Calculated properties

Task: estimate the PBEsol ΔSCF on r²SCAN+rVV10 geometries result for a surface Al atom (bonded to 3 O, and to O of the adsorbate; 0.3 Å above the adsorbate-free surface's top heavy atom) beside intact adsorbed WOCl4 on pristine (0001) facet of α-phase Al₂O₃ (at a coverage of 0.73/nm²) (remark: its lab check passed, but had no case like this; partly dissociated, with a bond stretched by over 18%; its calibration, in a metal, may not carry over; at best metastable, as a reacted form is lower; a bond of the surface opens).
Answer: Al 2p3/2 BE (vs. E_vac of the adsorbate-free surface, one-point calibration to experiment) 78.64 eV

Q: What does HSE06 ΔSCF on r²SCAN+rVV10 geometries give for a surface Al atom (bonded to 3 N, and to Cl of the adsorbate; 1.8 Å below the adsorbate-free surface's top heavy atom) beside intact adsorbed SiMe3Cl on AlN(0001), with three F for every four top Al atoms (coverage 1.00 per nm²) (remark: its lab check passed, but had no case like this; the slab has an unscreened polarization field; the slab's own field lowers the top's lines by roughly 0.55 eV against the substrate's; its calibration, in a metal, may not carry over; at best metastable, as a reacted form is lower; a bond of the surface opens)?
A: The Al 2p3/2 BE (vs. E_vac of the adsorbate-free surface, one-point calibration to experiment) is 80.54 eV.

Q: What does PBEsol ΔSCF on r²SCAN+rVV10 geometries give for a surface Al atom (bonded to 8 Al, and to N of the adsorbate; 0.1 Å above the adsorbate-free surface's top heavy atom; one of 2 alike) beside intact adsorbed NO on bare Al(111) (coverage 0.91 per nm²) (remark: its lab check passed, but had no case like this; at best metastable, as a reacted form is lower)?
A: The binding energy of the Al 2p3/2 photoemission line (zero at the Fermi level, calibrated using one measured line) is 72.78 eV and the aluminum 2p3/2 core-electron binding energy shift (ΔCEBE) from the same level in the substrate is 0.13 eV.